First-principles data

rev-vdW-DF2 gives Rh(CH₃)(PF₃)₂/Rh(100) (remark: a bond is so stretched that an adsorbate may be little more than its pieces) a maximum F–P bond distance in the adsorbate of 1.60 Å and a d_Rh–P of the adsorbed species of 2.16 Å.